DFT results

NaHP<sub>2</sub>O<sub>6</sub> (C2/c) by r2SCAN => electrons per atom (filled shells, H 1s) 0.4, band centre from the valence band top (filled shells, H 1s) -7.80 eV, electrons per atom (filled shells, P 3p) 1.2, band centre from the valence band top (filled shells, P 3p) -5.47 eV, electrons per atom (filled shells, O 2p) 5.0, band centre from the valence band top (filled shells, O 2p) -2.70 eV
C<sub>26</sub>H<sub>22</sub>N<sub>4</sub>O<sub>6</sub> (P-1) by r²SCAN+rVV10 => electrons per atom (filled shells, C 2p) 2.6, band centre from the valence band top (filled shells, C 2p) -5.93 eV, electrons per atom (filled shells, H 1s) 0.6, band centre from the valence band top (filled shells, H 1s) -7.17 eV, electrons per atom (filled shells, O 2p) 4.7, band centre from the valence band top (filled shells, O 2p) -5.37 eV
Ag<sub>4</sub>Au<sub>5</sub>In (P4/mmm) by r2SCAN => electrons per atom (filled shells, In 5p) 2.3, band centre from the Fermi level (filled shells, In 5p) -4.28 eV
CaYRh<sub>2</sub>Ga (Imm2) by r2SCAN => electrons per atom (filled shells, Ga 4p) 2.3, band centre from the Fermi level (filled shells, Ga 4p) -2.95 eV
Sr<sub>2</sub>UAmO<sub>6</sub> (P2<sub>1</sub>/c) by r²SCAN+U => electrons per atom (filled shells, U 6d) 1.7, band centre from the valence band top (filled shells, U 6d) -4.82 eV, electrons per atom (filled shells, U 5f) 2.6, band centre from the valence band top (filled shells, U 5f) -2.40 eV, electrons per atom (filled shells, Am 6d) 1.2, band centre from the valence band top (filled shells, Am 6d) -4.39 eV
LaCuZn<sub>11</sub> (C2/m) by r2SCAN => electrons per atom (filled shells, Zn 3d) 10, band centre from the Fermi level (filled shells, Zn 3d) -7.63 eV
NaIr<sub>4</sub>S<sub>8</sub> (Cm) by r2SCAN => electrons per atom (filled shells, Ir 5d) 7.5, band centre from the Fermi level (filled shells, Ir 5d) -3.05 eV, electrons per atom (filled shells, S 3p) 4.4, band centre from the Fermi level (filled shells, S 3p) -4.03 eV
ordered Y<sub>2</sub>Se<sub>2.5</sub>S<sub>0.5</sub> (C2/m) by r²SCAN+rVV10 => electrons per atom (filled shells, Y 4d) 1.8, electrons per atom (filled shells, Se 4p) 4.7, band centre from the valence band top (filled shells, Se 4p) -1.90 eV, electrons per atom (filled shells, S 3p) 4.8, band centre from the valence band top (filled shells, S 3p) -3.62 eV
ordered Ba<sub>0.5</sub>Ca<sub>0.5</sub>PtGa<sub>2</sub> (Amm2) by r2SCAN => electrons per atom (filled shells, Ba 5p) 5.9, band centre from the Fermi level (filled shells, Ba 5p) -13.61 eV, electrons per atom (filled shells, Pt 5d) 9.0, band centre from the Fermi level (filled shells, Pt 5d) -3.73 eV, electrons per atom (filled shells, Ga 4s) 1.3, band centre from the Fermi level (filled shells, Ga 4s) -6.33 eV
BaRh3GeB (Cmcm) by r2SCAN => electrons per atom (filled shells, Ge 4p) 2.8, band centre from the Fermi level (filled shells, Ge 4p) -3.09 eV, electrons per atom (filled shells, B 2p) 2.3, band centre from the Fermi level (filled shells, B 2p) -4.18 eV
K<sub>3</sub>Ti(O<sub>2</sub>)<sub>2</sub>F<sub>3</sub> (Cmcm) by r2SCAN => electrons per atom (filled shells, K 3p) 6.0, band centre from the valence band top (filled shells, K 3p) -12.28 eV, electrons per atom (filled shells, Ti 3d) 1.9, band centre from the valence band top (filled shells, Ti 3d) -3.83 eV, electrons per atom (filled shells, O 2p) 4.4, band centre from the valence band top (filled shells, O 2p) -3.33 eV
LaCo<sub>4</sub>Cu (P-6m2) by r2SCAN => electrons per atom (filled shells, Cu 3d) 9.7, band centre from the Fermi level (filled shells, Cu 3d) -3.37 eV
Ni<sub>10</sub>Ga<sub>6</sub>B (P-31m) by r2SCAN => electrons per atom (filled shells, B 2p) 2.6, band centre from the Fermi level (filled shells, B 2p) -4.75 eV
Mg<sub>2</sub>AgAl (Cmcm) by r2SCAN => electrons per atom (filled shells, Ag 4d) 9.8, band centre from the Fermi level (filled shells, Ag 4d) -5.89 eV, electrons per atom (filled shells, Al 3p) 3.1, band centre from the Fermi level (filled shells, Al 3p) -3.41 eV
PtRhTe<sub>6</sub> (R-3) by r²SCAN+rVV10 => electrons per atom (filled shells, Te 5p) 4.0, band centre from the Fermi level (filled shells, Te 5p) -3.55 eV
Ta<sub>2</sub>PtS<sub>7</sub> (C2/m) by r²SCAN+rVV10 => electrons per atom (filled shells, Pt 5d) 8.4, band centre from the Fermi level (filled shells, Pt 5d) -4.32 eV, electrons per atom (filled shells, Ta 5d) 3.6, electrons per atom (filled shells, S 3p) 4.4, band centre from the Fermi level (filled shells, S 3p) -3.64 eV